DFT results

4H-SiC(0001) with 1 ML of OH atop the surface Si atoms, band of the rock of CH3 bonded to N (the higher in wavenumber of 2 such; 3 modes per cell) at the reacting site after the step O-H* + Hf(NMe2)4 → O-Hf(NMe2)3* + HNMe2, 1.0 nm² per periodic cell
functional: r2SCAN+rVV10
remark: an idealized termination; the product may have lower forms
band composition (share of the assigned motion): 67 %

low-density amorphous InGaZnO4 (5.24 g/cm³), O atom (bonded to 1 In and 2 Ga; to 1 In, 1 Ga and 1 Zn without the defect; 2.75 Å from the defect) at an O vacancy with one H 2.5 Å away (charge -1; as H on metal; the missing O was bonded to 1 In and 2 Zn; the metals nearest to the vacant site are Zn at 1.2 Å, In at 1.9 Å, Zn at 2.8 Å, Ga at 3.1 Å and Ga at 3.4 Å)
functional: r2SCAN
remark: not checked against measurements; a learned potential made the glass; metals trap two of the electrons, and in HSE06 such forms are almost never as stable as charge +1; without the cell's charged background, about 0.2 eV higher per unit of positive charge; with the core hole its sign may differ
O 1s BE shift (initial state only) vs. mean O BE of the defect-free film: -0.50 eV
initial-state O 1s core-level shift (CLS) from the same atom's binding energy in the pristine structure: -0.56 eV

orthorhombic antipolar Hf0.5Zr0.5O2 (space group No. 61, Pbca) containing yttrium on 6.25% and tungsten on 3.12% of its cation sites, relaxed lattice parameters and positions (zero stress), one Zr15Hf14Y2WO64 SQS, no configurational averaging
functional: PBEsol
remark: not checked against measurements
relative energy with respect to the ferroelectric Pca2_1 phase: -13.5 meV per formula unit

gas-phase protolysis Pt(CH3)CpF2 + HF → PtCpF3 + CH4
functional: PBE0-D3(BJ)//ωB97X-D3(BJ)
remark: the same calculation in ωB97M-V missed its lab check on transition metals' reaction enthalpies
heat of reaction ΔH at 298 K: 62.2 kJ/mol